Calculated properties

Formula & Symmetry & Method & Result \\
\hline
monoclinic Sr$_3$Ag$_2$Al$_4$ & #12 & r²SCAN & 4d-projected electron count per Ag site in the occupied bands 9.8; silver 4d band centre (filled states only, Fermi level at zero) -5.34 eV; 3p-projected electron count per Al site in the occupied bands 2.7; aluminum 3p band centre (filled states only, Fermi level at zero) -1.89 eV \\
Pu3HfO7 & Cmcm & r2SCAN+U & 2p-projected electron count per O site in the occupied bands 4.8; band center ε_2p − E$_{VBM}$ of occupied O states -4.39 eV \\
monoclinic La$_3$Pt$_3$Ga$_8$ & #12 & r²SCAN & 4s-projected electron count per Ga site in the occupied bands 1.1; gallium 4s band centre (filled states only, Fermi level at zero) -6.57 eV; 4p-projected electron count per Ga site in the occupied bands 2.0; gallium 4p band centre (filled states only, Fermi level at zero) -3.25 eV \\
Ca4AgAu3 & Pmm2 & r²SCAN & 4d-projected electron count per Ag site in the occupied bands 9.9; silver 4d band centre (filled states only, Fermi level at zero) -5.24 eV; 5d-projected electron count per Au site in the occupied bands 9.8; gold 5d band centre (filled states only, Fermi level at zero) -4.80 eV \\
orthorhombic SrYb$_2$O$_4$ & #62 & r²SCAN & 5d-projected electron count per Yb site in the occupied bands 1.2; band center ε_5d − E$_{VBM}$ of occupied Yb states -3.11 eV; 4f-projected electron count per Yb site in the occupied bands 13.1; band center ε_4f − E$_{VBM}$ of occupied Yb states -1.59 eV; 2p-projected electron count per O site in the occupied bands 5.0; band center ε_2p − E$_{VBM}$ of occupied O states -2.51 eV \\
rhombohedral Hf$_3$WAl$_8$ & #160 & r²SCAN & 5d-projected electron count per Hf site in the occupied bands 3.2; hafnium 5d band centre (filled states only, Fermi level at zero) -2.34 eV; 5d-projected electron count per W site in the occupied bands 5.2; tungsten 5d band centre (filled states only, Fermi level at zero) -2.29 eV; 3p-projected electron count per Al site in the occupied bands 2.3; aluminum 3p band centre (filled states only, Fermi level at zero) -4.51 eV \\
LaNi5Ge2 & Immm & r²SCAN & 5d-projected electron count per La site in the occupied bands 2.4; lanthanum 5d band centre (filled states only, Fermi level at zero) -2.76 eV; 4f-projected electron count per La site in the occupied bands 0.2; lanthanum 4f band centre (filled states only, Fermi level at zero) -1.93 eV; 3d-projected electron count per Ni site in the occupied bands 8.9; nickel 3d band centre (filled states only, Fermi level at zero) -1.98 eV \\
C4H5ErN2O7S & P21/c & r2SCAN+rVV10 & 2p-projected electron count per N site in the occupied bands 3.6; band center ε_2p − E$_{VBM}$ of occupied N states -5.24 eV; 1s-projected electron count per H site in the occupied bands 0.5; band center ε_1s − E$_{VBM}$ of occupied H states -7.44 eV; 3p-projected electron count per S site in the occupied bands 1.2; band center ε_3p − E$_{VBM}$ of occupied S states -7.05 eV \\
monoclinic RhTiTe$_4$ & #12 & r2SCAN+rVV10 & 4d-projected electron count per Rh site in the occupied bands 8.3; rhodium 4d band centre (filled states only, Fermi level at zero) -2.83 eV; 3d-projected electron count per Ti site in the occupied bands 2.8; titanium 3d band centre (filled states only, Fermi level at zero) -2.35 eV; 5s-projected electron count per Te site in the occupied bands 1.9; tellurium 5s band centre (filled states only, Fermi level at zero) -11.34 eV \\
LaAuGe2 & Cmcm & r²SCAN & 5d-projected electron count per La site in the occupied bands 2.1; lanthanum 5d band centre (filled states only, Fermi level at zero) -2.67 eV; 4f-projected electron count per La site in the occupied bands 0.2; lanthanum 4f band centre (filled states only, Fermi level at zero) -1.77 eV; 5d-projected electron count per Au site in the occupied bands 9.5; gold 5d band centre (filled states only, Fermi level at zero) -5.70 eV \\
Y6Sb3TeSe2 & C2/m & r2SCAN+rVV10 & 4d-projected electron count per Y site in the occupied bands 2.1; yttrium 4d band centre (filled states only, Fermi level at zero) -3.44 eV; 5s-projected electron count per Sb site in the occupied bands 1.5; antimony 5s band centre (filled states only, Fermi level at zero) -9.98 eV; 5p-projected electron count per Sb site in the occupied bands 3.9; antimony 5p band centre (filled states only, Fermi level at zero) -3.03 eV \\
orthorhombic Y$_2$MnIr$_2$ & #71 & r²SCAN & 4d-projected electron count per Y site in the occupied bands 2.1; yttrium 4d band centre (filled states only, Fermi level at zero) -2.69 eV; 3d-projected electron count per Mn site in the occupied bands 5.5; manganese 3d band centre (filled states only, Fermi level at zero) -3.18 eV; 5d-projected electron count per Ir site in the occupied bands 8.1; iridium 5d band centre (filled states only, Fermi level at zero) -2.78 eV \\
orthorhombic Th$_3$Ni$_4$Si$_4$ & #71 & r²SCAN & 3p-projected electron count per Si site in the occupied bands 2.9; silicon 3p band centre (filled states only, Fermi level at zero) -3.00 eV \\
tetragonal ScFeNiGe$_2$ & #119 & r²SCAN & 3d-projected electron count per Sc site in the occupied bands 1.9; scandium 3d band centre (filled states only, Fermi level at zero) -2.13 eV; 3d-projected electron count per Fe site in the occupied bands 6.8; iron 3d band centre (filled states only, Fermi level at zero) -2.73 eV; 3d-projected electron count per Ni site in the occupied bands 8.9; nickel 3d band centre (filled states only, Fermi level at zero) -2.13 eV \\
tetragonal EuPdSi$_3$ & #107 & r²SCAN & 3p-projected electron count per Si site in the occupied bands 2.7; silicon 3p band centre (filled states only, Fermi level at zero) -3.93 eV \\
tetragonal ThZrGe$_2$O$_8$ & #119 & r²SCAN & 4s-projected electron count per Ge site in the occupied bands 0.5; band center ε_4s − E$_{VBM}$ of occupied Ge states -6.79 eV; 4p-projected electron count per Ge site in the occupied bands 0.9; band center ε_4p − E$_{VBM}$ of occupied Ge states -3.85 eV; 2p-projected electron count per O site in the occupied bands 4.9; band center ε_2p − E$_{VBM}$ of occupied O states -2.16 eV \\
C19H16N2O & P-1 & r2SCAN+rVV10 & 2p-projected electron count per N site in the occupied bands 3.4; band center ε_2p − E$_{VBM}$ of occupied N states -4.73 eV \\
rhombohedral Ga$_2$Hf$_5$N$_3$ & #166 & r²SCAN & 4s-projected electron count per Ga site in the occupied bands 1.1; gallium 4s band centre (filled states only, Fermi level at zero) -6.44 eV; 4p-projected electron count per Ga site in the occupied bands 2.2; gallium 4p band centre (filled states only, Fermi level at zero) -2.82 eV; 5d-projected electron count per Hf site in the occupied bands 2.7; hafnium 5d band centre (filled states only, Fermi level at zero) -3.35 eV \\
La3Pd7Ge4 & C2/m & r²SCAN & 5d-projected electron count per La site in the occupied bands 2.1; lanthanum 5d band centre (filled states only, Fermi level at zero) -2.72 eV; 4f-projected electron count per La site in the occupied bands 0.2; lanthanum 4f band centre (filled states only, Fermi level at zero) -2.15 eV; 4d-projected electron count per Pd site in the occupied bands 9.2; palladium 4d band centre (filled states only, Fermi level at zero) -3.26 eV \\
tetragonal AgIn$_2$Se$_4$ & #111 & r2SCAN+rVV10 & 4d-projected electron count per Ag site in the occupied bands 9.7; silver 4d band centre (filled states only, Fermi level at zero) -3.45 eV; 5s-projected electron count per In site in the occupied bands 1.0; indium 5s band centre (filled states only, Fermi level at zero) -5.95 eV; 5p-projected electron count per In site in the occupied bands 1.6; 4p-projected electron count per Se site in the occupied bands 4.5 \\
SrMg2Al2 & I4/mmm & r²SCAN & 3p-projected electron count per Al site in the occupied bands 3.2; aluminum 3p band centre (filled states only, Fermi level at zero) -1.58 eV \\
monoclinic C$_4$H$_{10}$Cl$_2$N$_{10}$Zn & #15 & r2SCAN+rVV10 & 1s-projected electron count per H site in the occupied bands 0.5; band center ε_1s − E$_{VBM}$ of occupied H states -7.57 eV; 3p-projected electron count per Cl site in the occupied bands 5.7; band center ε_3p − E$_{VBM}$ of occupied Cl states -1.94 eV \\
tetragonal HgBi$_2$ & #139 & r2SCAN+rVV10 & 5d-projected electron count per Hg site in the occupied bands 9.9; mercury 5d band centre (filled states only, Fermi level at zero) -7.23 eV; 6s-projected electron count per Bi site in the occupied bands 1.9; bismuth 6s band centre (filled states only, Fermi level at zero) -10.99 eV; 6p-projected electron count per Bi site in the occupied bands 3.3; bismuth 6p band centre (filled states only, Fermi level at zero) -2.80 eV \\
cubic Tl$_6$MnCl$_8$ & #225 & r2SCAN+U+rVV10 & 6s-projected electron count per Tl site in the occupied bands 1.9; band center ε_6s − E$_{VBM}$ of occupied Tl states -3.50 eV; 6p-projected electron count per Tl site in the occupied bands 0.8; 3d-projected electron count per Mn site in the occupied bands 5.2; band center ε_3d − E$_{VBM}$ of occupied Mn states -2.96 eV; 3p-projected electron count per Cl site in the occupied bands 5.5 \\